r2SCAN predicts that Zn2Pt7Sr3 (R-3m) has an absorption cross section per unit volume of a small sphere in water from 400 to 700 nm of 18 μm²/μm³ and an absorption cross section per unit volume of a small sphere in water from 700 to 1350 nm of 4.7 μm²/μm³.

r2SCAN gives RuKIO6 (P312) an energy above the convex hull of 21 meV/atom, a cohesive energy Ec of 3.76 eV/atom, a crystal density of 4.31 g/cc and a formation energy E_f calculated with spin–orbit coupling (SOC) of -0.925 eV/atom.

r2SCAN gives tricopper silicide (Cu3Si) (Pmmm) a bare Drude plasma energy of 7.84 eV, a minimum Drude plasma frequency over polarization directions of 6.96 eV, a lowest volume plasmon energy Ep of 17.38 eV, a LSPR quality factor −ε′/ε″ (λ = 633 nm) of 0.78, an αs (opaque sample) of 26 % and a luminous transmittance of a 10 nm thick film of 27 %.

r2SCAN predicts that Ni7Y3Si4 (C2/m) has a theoretical band gap of 0.0 eV.

r2SCAN gives Zn9PdMn2 (C2/m) an E_form of -0.1 eV/atom.

r2SCAN+rVV10 predicts that Cs3Ce3SnSe8 (R-3m) has a net spin moment of 0.2 μ_B/atom.

r2SCAN predicts that LaYSi (I4/mmm) has an electron occupation of the 3p subshell per silicon atom of 3.1 and a silicon 3p band centre (filled states only, Fermi level at zero) of -1.80 eV.

r2SCAN predicts that Zr4Al3C6 (P63/mmc) has an average Bader volume of Zr of 11.6 Å^3, an average Bader volume of Al of 4.2 Å^3 and an average Bader volume of C of 16.9 Å^3.

r2SCAN+rVV10 predicts that Y8As3TeSe4 (R-3m) has a nearest-neighbour Y–Se distance of 2.81 Å, a nearest-neighbour Y–As distance of 2.85 Å and a nearest-neighbour Y–Te distance of 3.02 Å.

r2SCAN predicts that Al4CuRh2 (P4/mmm) has an atomic volume of 15 A^3/atom.

r2SCAN+rVV10 gives Ga3LiI4 (I4/mmm) a theoretical band gap of 1.4 eV.

r2SCAN gives PdYbH3 (Pm-3m) an imaginary part of the dielectric constant due to interband transitions at 0.5 eV of 145, an imaginary part of the dielectric constant due to interband transitions at 0.75 eV of 33, an imaginary part of the dielectric constant due to interband transitions at 1 eV of 11, an imaginary part of the dielectric constant due to interband transitions at 1.25 eV of 3.8, an imaginary part of the dielectric constant due to interband transitions at 1.5 eV of 2.0 and an imaginary part of the dielectric constant due to interband transitions at 2 eV of 4.1.